Simulation summary

## bixbyite In$_{2}$O$_{3}$, nitrogen substitutional on oxygen, charge +2, spin 1/2, about C1 symmetry, nucleus: In with 5 O at 2.09 to 2.19 Å, 3.45 Å from the atom with the most spin
PBEsol on HSE06 geometries results
remark: the isotropic part lacks core polarization
¹¹⁵In isotropic hyperfine constant: -14.4 MHz
axial component of the ¹¹⁵In hyperfine tensor, (A∥ − a$_{iso}$)/2: 1.08 MHz